At the r2SCAN meta-GGA level, the strontium copper antimonide SrCu2Sb2 (I4/mmm, tetragonal) shows a mean imaginary dielectric constant ε₂ due to interband transitions at wavelengths of 800 to 2500 nm of 20. At the r2SCAN meta-GGA level, La2Pt2Sn intermetallic (P4/mbm, tetragonal) shows a mean imaginary dielectric constant ε₂ due to interband transitions at wavelengths of 800 to 2500 nm of 36. According to r2SCAN meta-GGA, Sr2ZnGa3Al4 intermetallic (P-4m2, tetragonal) has a mean imaginary dielectric constant ε₂ due to interband transitions at wavelengths of 800 to 2500 nm of 24. According to r2SCAN meta-GGA, the praseodymium rhodium germanide PrRh6Ge4 (P-6m2, hexagonal) has a mean imaginary dielectric constant ε₂ due to interband transitions at wavelengths of 800 to 2500 nm of 35. At the r2SCAN meta-GGA level, TiNiIr intermetallic (P6_3/mmc, hexagonal) shows a mean imaginary dielectric constant ε₂ due to interband transitions at wavelengths of 800 to 2500 nm of 26. At the r2SCAN meta-GGA level, the rhodium bismuth antimonide RhBiSb (P2_1/c, monoclinic) shows a mean imaginary dielectric constant ε₂ due to interband transitions at wavelengths of 800 to 2500 nm of 35. At the r2SCAN meta-GGA level, Ta2RuPt intermetallic (C2/m, monoclinic) shows a mean imaginary dielectric constant ε₂ due to interband transitions at wavelengths of 800 to 2500 nm of 45. According to r2SCAN meta-GGA, Mg2AgAu4Al intermetallic (R-3m, rhombohedral) has a mean imaginary dielectric constant ε₂ due to interband transitions at wavelengths of 800 to 2500 nm of 39. According to r2SCAN meta-GGA, Hf3CuAu2Al3 (P-62m) has a mean imaginary dielectric constant ε₂ due to interband transitions at wavelengths of 800 to 2500 nm of 40. At the r2SCAN meta-GGA level, the dysprosium copper germanide Dy3Cu4Ge4 (Immm, orthorhombic) shows a mean imaginary dielectric constant ε₂ due to interband transitions at wavelengths of 800 to 2500 nm of 18. At the r2SCAN meta-GGA level, Ti3Mn2Ru (P4/mmm) shows a mean imaginary dielectric constant ε₂ due to interband transitions at wavelengths of 800 to 2500 nm of 37. According to r2SCAN meta-GGA, ScNi4Cu2 (I4/mmm) has a mean imaginary dielectric constant ε₂ due to interband transitions at wavelengths of 800 to 2500 nm of 53. According to r2SCAN meta-GGA, the copper tin phosphide CuSnP (P-6m2, hexagonal) has a mean imaginary dielectric constant ε₂ due to interband transitions at wavelengths of 800 to 2500 nm of 6.4. At the r2SCAN meta-GGA level, Mg2ZrGa (P4/mmm) shows a mean imaginary dielectric constant ε₂ due to interband transitions at wavelengths of 800 to 2500 nm of 23. According to r2SCAN meta-GGA, SrCu2Au4 intermetallic (I4/mmm, tetragonal) has a mean imaginary dielectric constant ε₂ due to interband transitions at wavelengths of 800 to 2500 nm of 31. At the r2SCAN meta-GGA level, the vanadium iridium silicide V12IrSi3 (Pmmm, orthorhombic) shows a mean imaginary dielectric constant ε₂ due to interband transitions at wavelengths of 800 to 2500 nm of 64.